r²SCAN predicts that an O atom (bonded to 4 In; to 3 In and 1 Zn without the defect; 2.81 Å from the defect) at interstitial H (charge -1; as a hydroxyl; nearest metals Zn at 2.3 Å, In at 2.6 Å, Zn at 2.9 Å, In at 2.9 Å and Ga at 2.9 Å) in low-density amorphous structure of InGaZnO$_{4}$ at 5.53 grams per cubic centimetre (remark: such values missed their lab check; a learned potential made the glass; metals trap two of the electrons, and in HSE06 such forms are almost never as stable as charge +1) has a C_Q (e²qQ/h) of ¹⁷O of 2.36 MHz and an asymmetry parameter η of the electric field gradient tensor of 0.70.